Q: What does r2SCAN meta-GGA give for TlPaF6 (P63/mmc)?
A: The magnetic moment is 0.00 μB/atom.